First-principles data

Ge dangling bond (backed by two Si and one Ge) with added OH near the interface of SiO2 on relaxed Si0.5Ge0.5(001), at a depth of 0.9 Å in the Si₀.₅Ge₀.₅ from interface 1 by HISS (remark: one site in one model; one charge is only metastable; a lower structure may be missing; the passivant also bonds to other atoms; its rebonding leaves an atom further out short of a bond; the same calculation in HSE06 missed its lab check) → +2/+1 trap level above the Si₀.₅Ge₀.₅ valence band edge -0.21 eV, +2/0 trap level above the Si₀.₅Ge₀.₅ valence band edge -0.29 eV, +1/0 trap level above the Si₀.₅Ge₀.₅ valence band edge -0.36 eV